Calculated properties

crystal & case & functional & remark & result \\
\hline
amorphous HfO2 with 6.7 OH/nm² & reaction [C4H10O3Si]H* + Hf(NMe2)4 → [C4H10O3Si]Hf(NMe2)3* + HNMe2 (Hf(NMe2)4 = tetrakis(dimethylamido)hafnium) at a full inhibitor layer of butyltrihydroxysilane (bound by Si(nBu)(OH)3 + OH* → SiC4H11O3* + H2O; 4.2 per nm²), 1.19 nm² cell & ωB97M-V//r2SCAN+rVV10 & not checked against measurements; one patch of a glass that a learned potential made; the reference layer relaxed to a lower form & saddle-point energy relative to the isolated reactants -0.62 eV; activation barrier from the adsorbed state 0.21 eV; reaction energy from the separated reactants to the adsorbed products -1.62 eV; ΔE_r for non-interacting reactants going to non-interacting products -1.19 eV \\
bare TiN(100) & reaction Rh(acac)3 → Rh(acac)2* + acac* (Rh(acac)3 = tris(acetylacetonato)rhodium), 1.78 nm² cell & rev-vdW-DF2//r2SCAN+rVV10 & r2SCAN+rVV10 missed its lab check on barriers; a higher saddle may lie on the way & saddle-point energy relative to the isolated reactants -3.07 eV \\
bare (111) face of copper & reaction [C6H6N]* + Si2Cl6 → Cl* + [C6H6N]Si(SiCl3)Cl2 at a full inhibitor layer of aniline (bound by aniline → C6H6N* + ½ H2; 5.4 per nm²), less one molecule per cell,, 1.48 nm² cell & optB88-vdW//r2SCAN+rVV10 & not checked against measurements; a higher saddle may lie on the way; a lower path may exist; from a constrained structure, not a true saddle; the top may be a constrained point on the way into the layer & saddle-point energy relative to the isolated reactants 2.11 eV \\
amorphous Si3N4 film surface with NH2 and NH site densities of 4.3 and 4.3 nm⁻², respectively & reaction N-H* + Ru(EtCp)2 → N-Ru(EtCp)* + EtCpH (Ru(EtCp)2 = bis(ethylcyclopentadienyl)ruthenium) at a full inhibitor layer of pinacolborane (bound by HBpin + H* → BC6H12O2* + H2; 1.7 per nm²), 1.16 nm² cell & rev-vdW-DF2//r2SCAN+rVV10 & not checked against measurements; its edge-sharing tetrahedra may be unusually reactive; one patch of a glass that a learned potential made; the slab has a lower form & saddle-point energy relative to the isolated reactants 2.01 eV; activation barrier from the adsorbed state 2.65 eV; TS energy on the inhibited surface relative to that on the uninhibited surface, each at its best site 0.38 eV; reaction energy from the separated reactants to the adsorbed products 1.57 eV; ΔE_r for non-interacting reactants going to non-interacting products 2.56 eV \\